First-principles data

zircon-type ScAsO4 by rSCAN → volume 12 Å³/atom
(11-20)-oriented Mg2NiO3 surface (P-3m1), t_film = 8.9 Å by PBEsol+U → ionization potential 4.7 eV
Ba3As2Bi (P-62m) by BEEF-vdW → formation energy -1.0 eV/atom
BaSiF6 (Fm-3m) by HSE12+SOC → theoretical band gap 9.7 eV